Calculated properties

ScHfZr₆ [No. 38] was studied in HSE06, where its D(E) averaged from about 0.4 eV below to about 0.4 eV above E_F equals 0.588 states/eV per atom.
Magnesium on the indium site (Mg(In)) in LaCuIn [No. 157] (1 out of 9) was studied in HSE06, where its D(E) averaged from about 0.4 eV below to about 0.4 eV above E_F equals 0.549 states/eV per atom.
Within TM, InSnSb [No. 160] is found to have a D(E) averaged from about 0.4 eV below to about 0.4 eV above E_F of 0.424 states/eV per atom.
Within MGGAC, TaIr₂Co [No. 40] is found to have a D(E) averaged from about 0.4 eV below to about 0.4 eV above E_F of 0.556 states/eV per atom.